Simulation summary

Ta4VFe in C2/m by r2SCAN (remark: doubtful) => mean distance from the V site to its 8 nearest neighbours 2.711 Å